DFT results

Task: estimate the HSE06 hybrid DFT result for germanium incorporated on the aluminum sublattice neighboring magnesium incorporated on the aluminum sublattice in aluminium nitride (charge -1, spin 1/2, about C1 symmetry, nucleus: Al with 4 N at 1.86 to 1.91 Å, 3.15 Å from the atom with the most spin) (remark: this charge is never the stable one).
Answer: quadrupole coupling eQVzz/h of ²⁷Al 2.39 MHz, field-gradient asymmetry η 0.65, net spin on the atom (in its Voronoi cell) 0.009 electrons, net s spin on the atom (in its PAW sphere) 0.001 electrons, net p spin on the atom (in its PAW sphere) 0.002 electrons and net d spin on the atom (in its PAW sphere) 0.002 electrons